With the study of a defect in HSE06 (with r²SCAN+rVV10's lattice and size correction), we obtain for aluminum-site germanium (Ge(Al)) in monoclinic Al2Te3 [No. 9] a germanium donor binding energy below the conduction band edge with the HSE06 hybrid functional of 1.37 eV, an acceptor transition level of the defect above the valence band maximum (HSE06) of 1.07 eV and a HSE06 depth of the defect's deepest level from the nearer band edge of 1.07 eV.